formula; space group; system; method; magnetization M [Bohr magnetons per atom]; measured
PuSe2; P4/nmm; -; r²SCAN; 1.64; -
C14H22CuN4; P-1; at 1 GPa; SOGGA11; 0.02; -
Co2B; I4/mcm; +2.4% biaxial strain in the (001) plane, other dimensions held; HSE06; 1.07; unstrained Co2B (I4/mcm): saturation moment per atom = 0.507 μB (printed per 3d atom)
NbMnNi2; I4/mmm; spins parallel; HSE06; 0.75; -